Calculated properties

| formula | system | method | remark | distance from the Au atom to its nearest neighbour, Ge (charge +1) [Å] | distance from the Au atom to its nearest neighbour, Ge (charge 0) [Å] | distance from the Au atom to its nearest neighbour, Se (charge -1) [Å] |
|---|---|---|---|---|---|---|
| alpha-GeSe | Au interstitial (Au$_{i}$) | HSE | this charge state isn't settled | 2.40 | 2.41 | 2.48 |